First-principles data

With r2SCAN+U, we obtain for NiTi3V2(PO4)6 in R3 (absolute temperature 600 K) an a-axis phonon thermal conductivity κph of 2.4 W/m-K, a lattice thermal conductivity along [010] of 2.4 W/m-K and a κph ∥ c of 2.3 W/m-K.
Calculations on half-Heusler TmNiSb (absolute temperature 600 K) with r²SCAN yield a lattice thermal conductivity of 5.1 W/m-K, an isotope-pure lattice thermal conductivity (LTC) of 5.2 W/m-K, a phonon thermal conductivity for a grain size of 100 nm of 3.9 W/m-K, a lattice thermal diffusivity of 2.5 mm²/s, a heat capacity at constant volume (Cv) of 2.02 MJ/(m³ K) and a heat-capacity-weighted anharmonic linewidth-to-frequency ratio in percent of 2.1.